Computed values

(010) MnP-type nickel germanide surface, 3.5 Å film by LDA (remark: doubtful: it includes the strain energy of another functional's geometry) => surface energy σ 1.66 J/m^2
MoWTe4 (space group P-6m2), neutral W-on-Te antisite defect (W_Te) (next to 3 W), 24-atom cell, from the pure elements by GGA-PBE (remark: doubtful: it includes the strain energy of another functional's geometry) => defect formation enthalpy ΔHf 4.39 eV
MoSSe (space group Pnma), nanosheet, 2 layers by rVV10 => ionization potential 5.38 eV
titanium orthosilicate (space group Imm2) by GGA-PBEsol => volume 21.1 Å³/atom
In2AlAs2Sb (space group P3m1) by GGA-PBEsol (remark: without LO-TO splitting) => highest phonon wavenumber at q = 0 (without LO–TO splitting) 344 cm⁻¹
MoW5 (space group Cmmm), (010) surface, 20.2 Å film by LDA => computed VBM–CBM gap 0.00 eV
AlB2-type molybdenum diboride by rSCAN => electronic DOS in a window of about ±0.4 eV centered on the Fermi energy 0.465 states/eV per atom
BaAg2SnSe4 (space group I222), neutral Ag-on-Sn antisite, 32-atom cell, from the pure elements by r²SCAN (remark: doubtful) => defect formation enthalpy ΔHf 2.83 eV
MgZnO2 (space group R-3m), neutral Zn vacancy defect (Vac_Zn), 52-atom cell by GGA-PBEsol (remark: doubtful: the moment doesn't fit the electron count, so bands are partly filled on this k-mesh) => total magnetization of the cell 1.287 μ_B, maximum local spin moment 0.071 μ_B
CdZnCl4 (space group C2/m), nanosheet, 2 layers by PBE+D3 => ionization potential 7.83 eV
InScN2 (space group Cm), neutral Sc vacancy defect (Vac_Sc) (site 2 of 3), 36-atom cell by GGA-PBEsol => total magnetization of the cell 3 μ_B, maximum local spin moment 0.501 μ_B
GeSiO4 (space group P21), (001) surface, 21.4 Å film by HSE06@PBE => ionization potential 9.51 eV
WSeTe (space group P-3m1), nanosheet, 1 layer by rev-vdW-DF2 => mean NN distance 2.614 Å, out-of-plane distance between the outermost atoms 3.510 Å, unit-cell edge length a 3.416 Å
Ni2Ge (space group Pnma) by GGA-PBE => heat of formation -0.29 eV/atom [lab value: formation enthalpy = -110.1 kJ/mol]
magnesium fluoride (space group Imma), neutral F vacancy defect (Vac_F) (3-fold site), 24-atom cell, F-rich by SevenNet-l3i5 (machine-learned potential) => defect formation enthalpy ΔHf 6.52 eV
indium monosulfide, nanosheet by GGA-PBEsol => E_vac − E_CBM 4.74 eV